Computed values

Task: estimate the r²SCAN+D3(BJ) result for the neutral point defect Se_i in Hf2S3Se (Pm) (24-atom cell).
Answer: maximum change in position of a host atom 1.166 Å

Q: What does r2SCAN meta-GGA give for the neutral point defect V_C (site 1 of 2) in Hf4Ti2Al3C3 (hafnium titanium aluminum carbide) (C2/c) (24-atom cell)?
A: The density of electronic states g(E) within roughly 0.4 eV on either side of the Fermi level is 0.427 states/eV per atom.

Q: What does DFT (PBEsol) give for a (001)-oriented surface of In2S2Se (C2/c) (14.9 Å film)?
A: The E_vac − E_CBM is 5.59 eV.

Task: estimate the HSE06+D3(BJ) result for an ultrathin sheet of PbCdBr2I2 (C2/m) (4 layers).
Answer: me* 0.35 m0

Task: estimate the r²SCAN+SOC result for the (10-10) surface of La3Pd2CuAl3 (P-62m) (18.8 Å film).
Answer: work function φ 2.47 eV

Q: What does PET-OMat-S (machine-learned potential) give for the point defect Ti_Hf (site 2 of 2) in Hf2ZrVN4 (hafnium zirconium vanadium nitride) (R3m) (1 in 8) (remark: doubtful: the cells may differ in a second way, such as a distortion that only some of them made, so their differences needn't come from the stated change)?
A: The substitution energy E_sub is 0.06 eV.

Task: estimate the r²SCAN+D3(BJ)+SOC result for the neutral point defect Al_Cu in Pt3AgCu2Al2 intermetallic (Pmmm) (32-atom cell, from the pure elements) (remark: doubtful: it includes the strain energy of another functional's geometry).
Answer: ΔEf -1.01 eV

Q: What does HSE06 hybrid DFT give for SrBiF5 (C2/c)?
A: The a-axis length is 4.382 Å, the b-axis length is 16.09 Å, the unit-cell edge length c is 5.848 Å, the density is 6.318 g cm⁻³, the nearest-neighbor distance averaged over all atoms is 2.382 Å and the β (conventional cell) is 93.22 degrees.

Task: estimate the MACE-MPA-0 (machine-learned potential) result for the point defect Bi_Si in Mg2GeSiN4 (Pmn2_1) (1 in 4).
Answer: substitution energy E_sub 5.54 eV

Q: What does r²SCAN+rVV10 give for Ti5Ru4Ga intermetallic (P4/mmm)?
A: The density of electronic states g(E) within roughly 0.4 eV on either side of the Fermi level is 0.525 states/eV per atom.

Task: estimate the DFT (PBEsol) result for Mo2GaC (molybdenum gallium carbide) (R3m).
Answer: density of electronic states g(E) within roughly 0.2 eV on either side of the Fermi level 0.521 states/eV per atom and Fermi velocity averaged over the Fermi surface 4.605 10⁵ m/s

Q: What does PET-OMat-S (machine-learned potential) give for SnGe3C4 (Cm)?
A: The cell volume per atom is 18.3 Å³ per atom.

Q: What does HSE06 hybrid DFT give for a (001) film of ScPdGa (about 8 Å thick, with Al for the outermost Ga)?
A: The calculated E_gap is 0.00 eV.

Q: What does r2SCAN meta-GGA give for the (100) surface of Cd2SeTe (P4/nmm) (6.3 Å film)?
A: The calculated E_gap is 0.00 eV.

Task: estimate the DFT-LDA result for the neutral point defect V_Ir (site 3 of 4) in ZrTa3Ir4Si4 (zirconium tantalum iridium silicide) (Pm) (24-atom cell, from the pure elements) (remark: doubtful: it includes the strain energy of another functional's geometry).
Answer: ΔEf 3.03 eV

Q: What does DFT (PBEsol) give for Ba2GeNAs (P21/m)?
A: The calculated E_gap is 0.00 eV.